Simulation summary

When a Ga atom (bonded to 5 O; 3.41 Å from the defect) at an O vacancy holding two H (charge 0; as two H on metals; the missing O was bonded to 1 In, 1 Ga and 1 Zn; nearest metals Zn at 2.1 Å, In at 2.1 Å, Zn at 2.7 Å, Ga at 3.0 Å and Ga at 3.1 Å) in a-InGaZnO4 cooled at a rate of 3 × 10¹² K/s is calculated with r²SCAN (remark: such values missed their lab check; a learned potential made the glass), the NQCC C_Q for Ga-71 is 14.5 MHz and the asymmetry ηQ of the quadrupole coupling tensor is 0.44.